With r²SCAN ΔSCF on r²SCAN+rVV10 geometries, we obtain for a C atom (bonded to 3 H and C; C-C 1.48 Å) of intact adsorbed acetone on dried amorphous SiO2, with strained, exposed Si and 1.4 free OH per nm² (coverage 0.69 per nm²) (remark: not checked against measurements; one small patch, and a learned potential made the glass; the surface is metastable, as it has a lower form; at best metastable, as a reacted form is lower; less sure, as electrons probably drifted into a level that the hole pulls down) a core-level C 1s binding-energy shift (relative to C bonded to 3 H and C in gaseous acetone) of 1.44 eV and a final-state (screening) part of the C 1s shift (relative to C bonded to 3 H and C in gaseous acetone) of -0.65 eV.
Calculations on a C atom (bonded to 3 H and Si; C-Si 1.89 Å) of intact adsorbed SiHMe3 on adsorbate-free Ru(0001) (adsorption density 0.99 nm⁻²) with RPBE ΔSCF on r²SCAN+rVV10 geometries (remark: not checked against measurements; at best metastable, as a reacted form is lower) yield a core-level C 1s binding-energy shift (relative to C bonded to 3 H and Si in gaseous SiHMe3, after adding the adsorbate-free surface's work function) of -1.52 eV.
Calculations on a C atom (bonded to O and Ru; one of 2 alike) of intact adsorbed RuCpEt(CO)2 on amorphous Al$_{2}$O$_{3}$ surface at a coverage of 7.2 OH per nm² (adsorption density 0.90 nm⁻²) with PBEsol ΔSCF on r²SCAN+rVV10 geometries (remark: not checked against measurements; one small patch, and a learned potential made the glass; the surface is metastable, as it has a lower form) yield a core-level C 1s binding-energy shift (relative to C bonded to O and Ru in gaseous RuCpEt(CO)2) of -0.15 eV.
With PBEsol ΔSCF on r²SCAN geometries, we obtain for the complex formed by C at a substitutional site and Zn at a substitutional site in diamond cubic Si (charge -2, atom: C with 3 Si at 1.93 Å and 1 Zn at 2.17 Å, part of the defect) (remark: such values missed their lab check; one k-point can split like atoms by about 0.3 eV) a core-level C 1s binding-energy shift (relative to C on Si's site at charge 0) of -1.38 eV.
With HSE06 ΔSCF on r²SCAN+rVV10 geometries, we obtain for a C atom (in C6H16HfN2; bonded to 3 H and C; one of 2 alike) of the adsorbed product of the step O-H* + O-Hf(NEtMe)3* → (O)2Hf(NEtMe)2* + HNEtMe (earlier: Hf(NEtMe)4 binds at O-H and loses NEtMe as HNEtMe) on OH-terminated m-HfO$_{2}$(001) (7.6 bridging OH nm⁻²) (adsorption density 0.95 nm⁻²) (remark: not checked against measurements; the product may have lower forms) a core-level C 1s binding-energy shift (relative to C bonded to 3 H and C in gaseous Hf(NEtMe)4) of -0.54 eV.